Ba3Cr2O8 [R-3m], Sr substituting for Ba (10-fold site), 1 in 6 / PBEsol / substitution energy E_sub 0.14 eV
LaAgO [P4/nmm], Au substituting for Ag, 1 in 8 / r2SCAN / substitution energy E_sub -0.87 eV
ordered In₀.₆₂₅Ga₀.₃₇₅P₀.₅As₀.₅ [P3m1], Al substituting for In (AlIn) (site 3 of 5), 1 of 15 replaced / PET-MAD-S 1.6 (machine-learned potential) / substitution energy E_sub -0.60 eV
intermetallic TiCo₄Pt [F4̄3m], Rh substituting for Co (RhCo), 1 of 16 replaced / PBEsol / substitution energy E_sub 0.34 eV
alpha-P₃N₅ [C2/c], As substituting for N (AsN) (site 2 of 3), 1 of 20 replaced / r2SCAN / substitution energy E_sub 3.53 eV
palladium zinc fluoride PdZnF₆ [R3̄], Ga substituting for Zn (GaZn), 1 of 4 replaced / HSE06 (remark: doubtful: it includes the strain energy of another functional's geometry) / substitution energy E_sub -1.12 eV
cobalt aluminum silicide Co₂AlSi₂ [P3̄m1], Cd substituting for Al (CdAl), 1 of 9 replaced / r²SCAN+rVV10+SOC / substitution energy E_sub 2.56 eV
Mg3TiZn8 [P3m1], Sn substituting for Mg (next to 4 Mg and 12 Zn), 1 in 9 / MS1 (remark: doubtful: it includes the strain energy of another functional's geometry) / substitution energy E_sub 0.63 eV
intermetallic V₃Cr₂ [I4/mmm], W substituting for Cr (W_Cr), 1 of 10 replaced / PBEsol / substitution energy E_sub 0.27 eV
A15 Mo₃Si, Ni substituting for Si (NiSi), 1 of 8 replaced / vdW-DF-cx (remark: doubtful: it includes the strain energy of another functional's geometry) / substitution energy E_sub 1.13 eV
Mo3GaSe3 [P63/m], Al substituting for Ga, 1 in 4 / vdW-DF3-opt2 (remark: doubtful: it includes the strain energy of another functional's geometry) / substitution energy E_sub 0.60 eV
ordered PtS₀.₂₅Se₁.₂₅Te₀.₅ [P3m1], I substituting for Te (ITe) (site 1 of 2), 1 of 6 replaced / PET-OMat-S (machine-learned potential) (remark: doubtful: it includes the strain energy of another functional's geometry) / substitution energy E_sub 0.67 eV